When the 193Ir Mössbauer spectrum of SmIr2Si2 (I4/mmm) is calculated with r²SCAN, the isomer shift against Ir metal (Ir) is -0.10 mm/s.
When 193Ir Mössbauer spectroscopy of IrLa6Pt5 (#12) is calculated with r²SCAN, the isomer shift against Ir metal (Ir) is 3.50 mm/s.
When 193Ir Mössbauer spectroscopy of CaGa3Ir (#107) is calculated with r²SCAN, the isomer shift against Ir metal (Ir) is 0.68 mm/s.
When the 193Ir Mössbauer spectrum of Ir2TiAl (I4/mmm) is calculated with r²SCAN, the isomer shift against Ir metal (Ir) is 0.41 mm/s.
When 193Ir Mössbauer spectroscopy of Ga4IrRu2Sr (#166) is calculated with r²SCAN, the isomer shift against Ir metal (Ir) is -1.09 mm/s.
We ran r²SCAN on 193Ir Mössbauer spectroscopy of Ir4La3Sn4 (#217) and found that its isomer shift against Ir metal (Ir) is -0.60 mm/s.
We ran r²SCAN on 193Ir Mössbauer spectroscopy of IrLaMg (#62) and found that its isomer shift against Ir metal (Ir) is 2.08 mm/s.
We ran r²SCAN on 193Ir Mössbauer spectroscopy of Ir2La3Zn3 (#63) and found that its isomer shift against Ir metal (Ir) is 1.58 mm/s.
When 193Ir Mössbauer spectroscopy of Ir2LaNbTa (#119) is calculated with r²SCAN, the isomer shift against Ir metal (Ir) is 2.70 mm/s.
When 193Ir Mössbauer spectroscopy of GaIrRuTa (#119) is calculated with r²SCAN, the isomer shift against Ir metal (Ir) is 0.30 mm/s.
When the 193Ir Mössbauer spectrum of CrGeIrO6 (P42nm) is calculated with r²SCAN, the isomer shift against Ir metal (Ir) is -0.39 mm/s.
When 193Ir Mössbauer spectroscopy of Al4Ca2CuIr (#38) is calculated with r²SCAN, the isomer shift against Ir metal (Ir) is 1.11 mm/s.
We ran r²SCAN on 193Ir Mössbauer spectroscopy of Al3IrRh2Zr3 (#189) and found that its isomer shift against Ir metal (Ir) is 1.51 mm/s.
We ran r²SCAN on 193Ir Mössbauer spectroscopy of B2IrRu (#187) and found that its isomer shift against Ir metal (Ir) is -0.30 mm/s.
When 193Ir Mössbauer spectroscopy of Al9Ir2Y (#141) is calculated with r²SCAN, the isomer shift against Ir metal (Ir) is 0.55 mm/s.
We ran r²SCAN on 193Ir Mössbauer spectroscopy of Co2IrRh (#119) and found that its isomer shift against Ir metal (Ir) is 0.81 mm/s.
When the 193Ir Mössbauer spectrum of CmIr2 (Fd-3m) is calculated with r²SCAN, the isomer shift against Ir metal (Ir) is 1.03 mm/s.
We ran r²SCAN on 193Ir Mössbauer spectroscopy of CaIr4Si4Zr (#123) and found that its isomer shift against Ir metal (Ir) is -0.09 mm/s.
When 193Ir Mössbauer spectroscopy of InIrLa3 (#65) is calculated with r²SCAN, the isomer shift against Ir metal (Ir) is 2.99 mm/s.
When 193Ir Mössbauer spectroscopy of Co3Ir (#59) is calculated with r²SCAN, the isomer shift against Ir metal (Ir) is 0.74 mm/s.
When 193Ir Mössbauer spectroscopy of CuIrPt2 (#65) is calculated with r²SCAN, the isomer shift against Ir metal (Ir) is -0.15 mm/s.
When 193Ir Mössbauer spectroscopy of CaIr3Si7 (#167) is calculated with r²SCAN, the isomer shift against Ir metal (Ir) is 0.49 mm/s.
We ran r²SCAN on 193Ir Mössbauer spectroscopy of IrSiSr (#64) and found that its isomer shift against Ir metal (Ir) is 0.88 mm/s.
When 193Ir Mössbauer spectroscopy of AuIrNbZn (#99) is calculated with r²SCAN, the isomer shift against Ir metal (Ir) is 0.45 mm/s.